We ran r²SCAN on Pb5SSe2Te2 in R-3m, No. 166 (ordering with R-3m symmetry, 43% of pairs unlike) and found that its energy relative to the R-3m order with 29% unlike pairs is -0.104 meV/atom.